First-principles data

formula  system  functional  remark  result
non-crystalline HfO2 with 6.7 surface OH groups per square nanometer  (cyclopentadienyl)tris(dimethylamido)hafnium adsorbed on a full inhibitor layer of butyl(dimethylamino)dimethylsilane (bound by SiMe2(nBu)(NMe2) + H* → SiC6H15* + C2H7N; 2.5 per nm²), less one molecule per cell,, lateral cell area: 1.19 nm²  transition-state theory on r²SCAN+rVV10  not checked against measurements; one patch of a glass that a learned potential made; with estimated vibrations  Arrhenius E_a for molecular desorption at 250 °C 0.84 eV; lg(A/s⁻¹) for desorption of the undissociated molecule, T = 250 °C 19.1; log10 of the first-order rate constant for molecular desorption in s⁻¹ at 150 °C 9.0; log10 of the first-order rate constant for molecular desorption in s⁻¹ at 250 °C 11.0; log10 of the first-order rate constant for molecular desorption in s⁻¹ at 350 °C 12.3
β-Si3N4(0001) with 6.0 OH and 6.0 NH per nm²  HfCl4 adsorbed on a full inhibitor layer of (dimethylamino)trimethylsilane (bound by SiMe3(NMe2) + H* → SiC3H9* + C2H7N; 2.0 per nm²), less one molecule per cell,, 1.50 nm² cell  transition-state theory on HSE06-D3(BJ)//r²SCAN+rVV10  not checked against measurements; the slab has a lower form; with estimated vibrations  Arrhenius E_a for molecular desorption at 250 °C 1.98 eV; log10 of the first-order rate constant for molecular desorption in s⁻¹ at 150 °C -5.6; log10 of the first-order rate constant for molecular desorption in s⁻¹ at 250 °C -1.0; log10 of the first-order rate constant for molecular desorption in s⁻¹ at 350 °C 2.0